Calculated properties

- MnFe5Co2Ni2 [P4mm, #99], Ir at the Co position (next to 4 Co and 8 Fe), 25% Ir doping: DFT (PBEsol) (remark: doubtful) lattice constant a 2.465 Å, lattice constant c 17.55 Å, mean distance from the doped site to its 12 nearest neighbours 2.509 Å, change in volume per atom 1.514 %
- ordered Hf0.6Zr0.4S0.8Se1.2 [Cm, #8], freestanding sheet, thickness of 2 layers: EV93 ionization potential 5.48 eV
- BaPd6Sb4 [P-6m2, #187]: r2SCAN+D3(BJ)-ATM density of states within about 0.4 eV of the Fermi level 0.456 states/eV per atom
- Mg3Au2Ag2 [C2/m, #12], Ca at the Mg position (next to 2 Ag, 6 Au and 6 Mg), 1-in-12 replacement: DFT (r2SCAN) density of states within about 0.4 eV of the Fermi level 0.271 states/eV per atom
- ordered ZnS0.25Se0.75 (11-20) surface [P3m1, #156], 9.8-Å-thick slab: SCAN+rVV10 electron affinity 3.64 eV
- monoclinic wolframite-type copper(II) tungstate (001) surface, 10.0-Å-thick slab: DFT (r2SCAN) (remark: not the ground state) surface energy 0.98 J/m2
- Hf2PtNiSi2 (11-20) surface [R3m, #160], 10.4-Å-thick slab: DFT (PBEsol) surface energy 2.34 J/m2
- Bi10Te3 [R-3m], neutral Bi-on-Te antisite (6-fold site), 52-atom cell: r2SCAN+D3(BJ) density of states within about 0.4 eV of the Fermi level 0.163 states/eV per atom
- Ca4AlSn3 (101) surface [I4/mcm, #140], 10.6-Å-thick slab: DFT (r2SCAN) mean distance to the nearest neighbour 2.984 Å, distance between the film's outermost nuclei 9.222 Å, shortest distance between two atoms 2.623 Å
- MgBrAt [C2/m, #12], freestanding sheet, thickness of 2 layers: LDA (VWN) electron effective mass 0.22 m_e
- BaMgAgGa [R3m, #160], neutral Mg on the Ba site, 32-atom supercell: DFT (PBEsol) density of states within about 0.4 eV of the Fermi level 0.562 states/eV per atom
- TaNb2SiC4 [P3m1, #156]: r2SCAN-L density of states within about 0.4 eV of the Fermi level 0.419 states/eV per atom
- ordered In0.5Ga0.5P0.25As0.75 [Fmm2, #42]: hybrid DFT (HSE06) computed widest gap near the Fermi level 0.878 eV, computed gap between filled and empty levels 0.878 eV
- ScZn3AlO6 [R3m, #160]: DFT (r2SCAN) computed widest gap near the Fermi level 2.607 eV, computed gap between filled and empty levels 2.607 eV
- Fe2Co2PtNi [P-3m1], (10-10) surface, 7.0 Å film: DFT (r2SCAN) (remark: doubtful: it includes the strain energy of another functional's geometry) surface energy 2.34 J/m2
- ordered Y4Ge2.5Sn0.5 [I-4, #82]: r2SCAN+D3(BJ) formation energy -1.03 eV/atom
- TlNi3O6 [C2/m, #12]: DFT (PBEsol) formation energy -0.83 eV/atom
- ordered Ag2Al0.5Ga0.5 [Pmc21, #26]: WC density of states within about 0.4 eV of the Fermi level 0.279 states/eV per atom
- HfAs [R3m]: rev-vdW-DF2 density of states within about 0.4 eV of the Fermi level 0.288 states/eV per atom
- VNbO4 (110) surface [C2/m, #12], 3.7-Å-thick slab: hybrid DFT (HSE06) magnetic moment 0.33 μB/atom
- vacancy-ordered double perovskite rubidium hexachlorozirconate [Fm-3m, #225], neutral H interstitial defect, 36-atom supercell: DFT (r2SCAN) largest spin moment on one atom 0.353 μB
- Ca4Ir (001) surface [I41/amd, #141], 6.1-Å-thick slab: DFT (r2SCAN) density of states within about 0.4 eV of the Fermi level 0.652 states/eV per atom
- Mn2V3O8 [C2/m], Bi substituting for Mn, 1 in 4: DFT (r2SCAN) substitution energy 2.34 eV
- CsPdBr3 [C2/c, #15]: DFT (PBEsol) electron effective mass 0.74 m_e